## AlMg [P4/mmm, #123]
r2SCAN meta-GGA results
electronic DOS in a window of about ±0.2 eV centered on the Fermi energy: 0.377 states/eV per atom
Fermi velocity averaged over the Fermi surface: 12.15 10⁵ m/s